## diffusion of Co along the Cu(111)–β-Si3N4(0001) coincidence boundary, matched at 9:1 surface cells, rotated by 0°, Si3N4 strained by -0.3% and -0.3%
DFT-PBEsol results
remark: the same calculation in r2SCAN missed its lab check; an idealized interface
relative stability of substitutional Co (energy above the lowest-energy Co state there): 0.00 eV
energy of the Co_Cu–v_Cu pair above the most favourable Co configuration there: 0.89 eV
Co interstitial(cy) energy relative to the Co ground-state configuration there: 0.48 eV